Calculated properties

CuMn$_{3}$C (space group R-3m) / DFT (PBE) / density of electronic states g(E) within roughly 0.4 eV on either side of the Fermi level: 0.885 states/eV per atom / spin polarization P close to the Fermi level: -7.44 % / maximum site-projected spin moment: 2.146 Bohr magnetons
Zn$_{5}$MgO$_{6}$ (space group P3m1), Cl$_{\mathrm{O}}$ defect (site 1 of 6), 1/24 substitution / MACE-MPA-0 (machine-learned potential) / energy of substitution: 3.06 eV
Ga2SeS (space group P-6m2), P substituting for S, 1 in 8 / r2SCAN+D3(BJ) / unit-cell edge length a: 3.687 Å / lattice parameter c: 15.52 Å / ⟨d$_{NN}$⟩ (dopant site, 3-fold coordination): 2.311 Å / ΔV$_{atom}$/V$_{atom}$: -0.877 %
Cu$_{5}$Ni (space group C2/m), (010) face, 15.1 Å thick / PW91 (remark: doubtful: it includes the strain energy of another functional's geometry) / surface energy per unit area: 1.58 J m⁻²
RuMo$_{7}$N$_{8}$ (space group P-3m1), Nb$_{\mathrm{Mo}}$ defect (site 3 of 4), 4.76% Nb substitution / DFT (PBEsol) / unit-cell edge length a: 2.838 Å / lattice parameter c: 22.56 Å / ⟨d$_{NN}$⟩ (dopant site, 6-fold coordination): 2.210 Å / ΔV$_{atom}$/V$_{atom}$: 0.319 %
AlTaO4 (space group C2/m), (110) surface, 7.2 Å film / DFT (PBE) / surface energy per unit area: 0.74 J m⁻²
ilmenite-type TiZnO$_{3}$ / DFT (PBEsol) / formation enthalpy: -2.48 eV per atom; vs experimental value: formation enthalpy -2.681 eV/atom (298 K)
Pd (space group Fm-3m), (001) surface, 13.7 Å film / DFT (PBE) / work function: 5.11 eV; vs experimental value: Pd (fcc (A1), Fm-3m): work function 4.99 eV
NiO (space group Fm-3m) / revTPSS / magnetic moment: 0.99 Bohr magnetons per atom
PdNi (space group R-3m), Zn substituting for Ni, 1 in 16 / SCAN (remark: doubtful) / net spin magnetisation per cell: 16.36 Bohr magnetons
TiAl4, (001) film, about 10 Å thick ({310} on the underlying cubic axes), with Ni for the outermost Al / DFT (PBE) / density of electronic states g(E) within roughly 0.2 eV on either side of the Fermi level: 0.823 states/eV per atom
bcc Fe, (110) face, 9.8 Å thick / r2SCAN meta-GGA / work function: 5.02 eV; vs experimental value: work function 5.05 eV (bcc, single crystal, (110) face)
corundum-type In$_{2}$O$_{3}$ (space group R-3c), (0001) face, 7.4 Å thick / MACE-MPA-0+D3(BJ) (machine-learned potential) / surface energy per unit area: 1.38 J m⁻²
Ta3SnS6 (space group P63/mcm), neutral Ta-on-Sn antisite, 40-atom cell, from the pure elements / DFT (PBE) / defect formation enthalpy ΔH$_{f}$: -0.10 eV
Cd2ZnTe3 (space group I-4m2), (100) surface, 6.8 Å film / PBE+D3(BJ) (remark: doubtful: it includes the strain energy of another functional's geometry) / surface energy per unit area: 0.44 J m⁻²
rocksalt ZnO, (110) face, 7.7 Å thick / BLYP (remark: doubtful: it includes the strain energy of another functional's geometry) / surface energy per unit area: 1.15 J m⁻²
AlLiS$_{2}$ (space group R3m) / DFT (PBE) / calculated band gap: 1.51 eV
SbAsS3 (space group Pmn21) / PBE+D3(BJ) / calculated band gap: 1.02 eV; vs experimental value: SbAsS3 (amorphous): optical gap 1.87 eV (film, 298 K, indirect allowed Tauc fit, after 532 nm laser illumination, optical transmission)
TaTiO4 (space group Cmmm) / vdW-DF-C09 / density of electronic states g(E) within roughly 0.2 eV on either side of the Fermi level: 0.541 states/eV per atom / spin polarization P close to the Fermi level: 47.63 % / maximum site-projected spin moment: 0.465 Bohr magnetons
C$_{2}$Si (space group P3m1), (11-20) face, 8.8 Å thick / non-SCC DFTB (tight binding) / surface energy per unit area: 2.05 J m⁻²
Bi$_{3}$SbTe$_{6}$ (space group Cm), 2D sheet, 1 monolayer / rVV10 / E$_{vac}$ − E$_{CBM}$: 4.64 eV
BN, (110) film, about 8 Å thick, with In for the outermost B / DFT (PBEsol) / average nearest-neighbor distance ⟨d$_{NN}$⟩: 1.656 Å / z$_{max}$ − z$_{min}$ of the atomic positions: 7.984 Å / distance from a substituted site to the nearest host atom in the film: 2.215 Å
SnPb$_{4}$Se$_{5}$ (space group I4/mmm), (110) face, 9.1 Å thick / DFT (PBEsol) / E$_{vac}$ − E$_{CBM}$: 3.82 eV
In4Se3S (space group Cm), sheet, 1 layer / PBE+D3(BJ) / average nearest-neighbor distance ⟨d$_{NN}$⟩: 2.610 Å / z$_{max}$ − z$_{min}$ of the atomic positions: 5.429 Å / unit-cell edge length a: 3.975 Å / lattice constant b: 6.879 Å